Simulation summary

formula	symmetry	case	method	result	measured
LiZnGaSe3	Cm, no. 8	-	r2SCAN+rVV10 with independent particles and HSE06's gap	difference in optical absorption threshold between polarizations 0.33 eV; high-frequency dielectric constant ε_∞ in the independent-particle approximation 5.70; maximum theoretical power conversion efficiency (PCE) of a solar absorber layer 500 nm thick 9.7 %; α at λ = 589 nm 0.00 per μm	-
LiMnTiO4	Imma, no. 74	gap: HSE06, wavelength: 589, thickness: 50	r2SCAN+U with independent particles and HSE06's gap	difference in optical absorption threshold between polarizations 0.04 eV; α at λ = 589 nm 0.00 per μm; maximum theoretical power conversion efficiency (PCE) of a solar absorber layer 50 nm thick 3.5 %; high-frequency dielectric constant ε_∞ in the independent-particle approximation 4.51	-
NaSbTe2	R-3m, no. 166	-	r2SCAN with independent particles and HSE06's gap	difference in optical absorption threshold between polarizations 0.03 eV; high-frequency dielectric constant ε_∞ in the independent-particle approximation 15.51; maximum theoretical power conversion efficiency (PCE) of a solar absorber layer 500 nm thick 23.5 %; α at λ = 589 nm 28.74 per μm	-
ScMoO4	Pbcn, no. 60	-	r2SCAN+U with independent particles and r2SCAN+U's gap	difference in optical absorption threshold between polarizations 0.34 eV; high-frequency dielectric constant ε_∞ in the independent-particle approximation 6.74; α at λ = 589 nm 10.70 per μm; maximum theoretical power conversion efficiency (PCE) of a solar absorber layer 50 nm thick 13.5 %	-
geikielite (magnesium titanate)	R-3, no. 148	gap: HSE06, wavelength: 589, thickness: 500	r2SCAN with independent particles and HSE06's gap	difference in optical absorption threshold between polarizations 0.00 eV; α at λ = 589 nm 0.00 per μm; maximum theoretical power conversion efficiency (PCE) of a solar absorber layer 500 nm thick 0.0 %; high-frequency dielectric constant ε_∞ in the independent-particle approximation 4.18; Abbe value 30.7	-
Na2Zn2Se3	C2/c	-	r2SCAN with independent particles and HSE06's gap	difference in optical absorption threshold between polarizations 0.27 eV; high-frequency dielectric constant ε_∞ in the independent-particle approximation 5.12	-
MgCdTe2	P-4m2, no. 115	-	r2SCAN+rVV10 with independent particles and HSE06's gap	difference in optical absorption threshold between polarizations 0.05 eV; high-frequency dielectric constant ε_∞ in the independent-particle approximation 6.04; maximum theoretical power conversion efficiency (PCE) of a solar absorber layer 500 nm thick 13.9 %; α at λ = 589 nm 0.00 per μm	-
SnTe	Pnma	gap: HSE06, wavelength: 589, thickness: 500	r2SCAN+rVV10 with independent particles and HSE06's gap	difference in optical absorption threshold between polarizations 0.17 eV; α at λ = 589 nm 49.42 per μm; maximum theoretical power conversion efficiency (PCE) of a solar absorber layer 500 nm thick 8.0 %; high-frequency dielectric constant ε_∞ in the independent-particle approximation 19.57	SnTe (Fm-3m): electronic permittivity 45
In3VO6	R-3, no. 148	-	r2SCAN+U with independent particles and r2SCAN+U's gap	difference in optical absorption threshold between polarizations 0.31 eV; high-frequency dielectric constant ε_∞ in the independent-particle approximation 4.65; α at λ = 589 nm 0.54 per μm; maximum theoretical power conversion efficiency (PCE) of a solar absorber layer 50 nm thick 0.6 %	-
Zn2Ti3O8	P63mc, no. 186	gap: HSE06, wavelength: 450, thickness: 500	r2SCAN with independent particles and HSE06's gap	difference in optical absorption threshold between polarizations 0.01 eV; α at λ = 450 nm 0.00 per μm; maximum theoretical power conversion efficiency (PCE) of a solar absorber layer 500 nm thick 0.0 %; high-frequency dielectric constant ε_∞ in the independent-particle approximation 4.80; Abbe value 22.5	-
magnesium orthotellurate (Mg3TeO6)	R-3, no. 148	gap: HSE06, wavelength: 193, thickness: 500	r2SCAN with independent particles and HSE06's gap	difference in optical absorption threshold between polarizations 0.20 eV; α at λ = 193 nm 16.56 per μm; maximum theoretical power conversion efficiency (PCE) of a solar absorber layer 500 nm thick 0.0 %; high-frequency dielectric constant ε_∞ in the independent-particle approximation 3.05; Abbe value 52.2	-
wollastonite-type calcium metagermanate	-	gap: HSE06, wavelength: 589, thickness: 500	r2SCAN with independent particles and HSE06's gap	difference in optical absorption threshold between polarizations 0.14 eV; α at λ = 589 nm 0.00 per μm; maximum theoretical power conversion efficiency (PCE) of a solar absorber layer 500 nm thick 0.0 %; high-frequency dielectric constant ε_∞ in the independent-particle approximation 2.85; Abbe value 51.2	-